tetragonal InAgSe<sub>2</sub>(110) surface, t<sub>film</sub> = 10.7 Å by PBEsol -> E<sub>vac</sub> − E<sub>CBM</sub> 4.69 eV
BiSbSe2Te in C2/m by PBE+D3(BJ) -> cell parameter a 19.35 Å, lattice constant b 4.161 Å, c 7.223 Å, crystal density 7.093 g cm⁻³, mean NN distance 2.883 Å, lattice parameter β (conventional cell) 97.08 deg
galena (PbS) in Fm-3m, (110) face, t<sub>film</sub> = 8.5 Å by r2SCAN (remark: doubtful: it includes the strain energy of another functional's geometry) -> surface energy σ 0.32 J m-2
Si<sub>3</sub>Ge<sub>2</sub>Sn in P3m1 by r2SCAN -> D(E) averaged from about 0.4 eV below to about 0.4 eV above E<sub>F</sub> 0.071 states/eV per atom
SnLa<sub>2</sub>(10-10) surface in P6<sub>3</sub>/mmc, t<sub>film</sub> = 19.7 Å by r2SCAN -> surface energy σ 0.77 J m-2
ordered K<sub>0.5</sub>Na<sub>0.5</sub>Ta<sub>0.5</sub>Nb<sub>0.5</sub>O<sub>3</sub> in Pmmm by PBE -> CBM effective mass 0.40 m0
MgZnTe2 in P3m1, (11-20) surface, 11.0 Å film by PBEsol+D3(BJ) -> E<sub>vac</sub> − E<sub>CBM</sub> 3.46 eV
ordered In<sub>0.75</sub>Ga<sub>0.25</sub>Se<sub>0.75</sub>S<sub>0.25</sub> in P3m1 by PBE+D3(BJ) -> cell parameter a 3.927 Å, c 16.30 Å